Q: What does PET-OMAD-S (machine-learned potential) give for Ta4NbW (space group C2/m) (+1.6% biaxial strain in the (010) plane)?
A: The atomic volume is 17.5 Å^3/atom.

Q: What does PBEsol give for SnGe₄Si₇ (space group P3m1, #156)?
A: The atomic volume is 21.9 Å^3/atom.